DFT results

compound	symmetry	system	experimental value	method	remark	result
YbNi2B2C	I4/mmm	-	a = 3.478 Å (298 K)	r²SCAN	-	a 3.496 Å; c-axis lattice parameter 10.35 Å
strontium hydride iodide	P4/nmm	sheet, 2 layers	-	rev-vdW-DF2	-	conduction band minimum below the vacuum level 2.69 eV
HfTaGaC	P3̄m1	-	-	r²SCAN	-	DOS near EF (about ±0.2 eV) 0.279 states/eV per atom
V2TiMoO8	Immm	P substituting for O (next to 1 Mo, 1 Ti and 1 V), 1 in 24	-	r²SCAN+D3(BJ)-ATM	doubtful: the average over energy may be far from the value at the Fermi level itself, and can even change the other way	electron spin polarization in an energy window around EF 87.76 %
ScInO₃	R3	P_O (site 2 of 2), 1 in 24	-	LDA	-	M_tot per cell 1 Bohr magnetons; largest on-site spin moment 0.571 Bohr magnetons
TaNb₈	-	(100) film, about 10 Å thick, with Cr for the outermost Nb	-	GGA-PBEsol	-	electron spin polarization in an energy window around EF 0.34 %; largest on-site spin moment 2.501 Bohr magnetons
In₃Ga₂Al₃As₈	Cm	neutral Ga_In (site 3 of 3), 48-atom cell, from the pure elements	-	r²SCAN+rVV10	doubtful: it includes the strain energy of another functional's geometry	formation energy -0.24 eV
Mo2C	Pbcn	-	-	GGA-PBEsol	-	DOS near EF (about ±0.4 eV) 0.560 states/eV per atom
Ti₅Ge₂Sb	I4/mcm	neutral V_Ge, 32-atom cell	-	r²SCAN+D3(BJ)-ATM	-	DOS near EF (about ±0.4 eV) 0.963 states/eV per atom
CrCo	Pmma	-	-	GGA-PBEsol	-	cell volume per atom 10.4 Å³/atom
orthorhombic Ti₃Sn (110) surface	-	10.0 Å film	-	r²SCAN+D3(BJ)+SOC	doubtful: it includes the strain energy of another functional's geometry	surface energy per unit area 2.00 J/m2
digallium pentatelluride	C2/m	-	-	r²SCAN+D4	-	E_f -0.28 eV/atom
Mg₁₄SiSb	P6̄m2	neutral Oᵢ, 32-atom cell	-	r²SCAN	-	largest host-atom relaxation distance 0.184 Å
CaCu₂Al₂	P4/nmm	-	-	r²SCAN	-	a 4.167 Å; c-axis lattice parameter 10.25 Å; mass per unit volume 4.125 g/cm3; nearest-neighbor distance averaged over all atoms 2.609 Å; shortest nearest-neighbor distance 2.436 Å
Ta₂NbWC₂	P3m1	neutral V_Ta (site 1 of 2), 24-atom cell	-	rMS-RPBEl	-	DOS near EF (about ±0.4 eV) 0.378 states/eV per atom
Y₃CuGeS₇	P6₃	Cl_S (site 2 of 3), 1 in 28	-	GGA-PBEsol	-	M_tot per cell 1 Bohr magnetons; largest on-site spin moment 0.198 Bohr magnetons
Ti2MoSb	P4/mmm	(110) surface, 9.6 Å film	-	PET-OMat-S (machine-learned potential)	-	surface energy per unit area 1.19 J/m2
PbBiO₂F (010) surface	P2₁/m	7.7 Å film	-	HSE	-	surface energy per unit area 0.22 J/m2
ScIn3S6	P21/m	Y substituting for Sc, 1 in 4	-	r²SCAN	-	a 10.71 Å; lattice parameter b 3.816 Å; c-axis lattice parameter 11.16 Å; average distance from the impurity site to the 8 nearest atoms 2.852 Å; volumetric strain based on volume per atom 1.024 %
Y₂Ru₂BSi₂	C2/m	C_B, 1 in 4	-	GGA-PBEsol	-	DOS near EF (about ±0.4 eV) 0.437 states/eV per atom
ZrPt₃Se₅Te₃	P3m1	I_Se (site 5 of 5), 1 in 15	-	HSE	-	DOS near EF (about ±0.4 eV) 0.283 states/eV per atom
La₂RuPd (110) surface	Fm3̄m	12.6 Å film	-	mBEEF	doubtful: it includes the strain energy of another functional's geometry	surface energy per unit area 0.72 J/m2
Ba₂CN₂Br₂ (010) surface	C2/m	11.5 Å film	-	r²SCAN+SOC	-	surface energy per unit area 0.36 J/m2
SrMg₂PtIn	I4mm	-	-	GGA-PBEsol	-	DOS near EF (about ±0.2 eV) 0.532 states/eV per atom
CaPdZn₁₁	P1̄	neutral V_Zn (site 4 of 7), 26-atom cell, from the pure elements	-	GGA-PBEsol	-	formation energy 0.87 eV
NaMn₃O₆ (100) surface	C2/m	9.4 Å film	-	HSE	-	largest on-site spin moment 3.380 Bohr magnetons
MnCoPtGa	-	(110) film, about 8 Å thick	-	GGA-PBEsol	-	vacuum work function 4.82 eV
ordered Mg₀.₄Cd₀.₆Te (112̄0) surface	R3m	4.6 Å film	-	PET-OMAD-S (machine-learned potential)	-	surface energy per unit area 0.26 J/m2
diniobium carbide (112̄0) surface	P3̄m1	6.2 Å film	-	optB88-vdW	-	DOS near EF (about ±0.2 eV) 0.861 states/eV per atom
RuRh₃Al₄	Pmmm	neutral V_Rh (site 2 of 2), 32-atom cell, from the pure elements	-	HSE	doubtful: it includes the strain energy of another functional's geometry	formation energy 3.19 eV
SrSeV₂O₈	C2/m	-	-	GGA-PBEsol	doubtful: two programs disagree under PBEsol	imaginary part of the refractive index at 589 nm 0.007; imaginary part of the refractive index at 193 nm 1.684
TiAl3	I4/mmm	Nb substituting for Al (site 3 of 5), 8.33% Nb	-	LDA	-	DOS near EF (about ±0.4 eV) 0.442 states/eV per atom